DFT results

NiCs2As2 [#63]; a learned potential; energy above this crystal of the lowest-lying other polymorph found in a search (ML potential only, both structures optimized) 48 meV atom⁻¹
LuLiSiSe4 [#31]; a learned potential; energy above this crystal of the lowest-lying other polymorph found in a search (ML potential only, both structures optimized) -165 meV atom⁻¹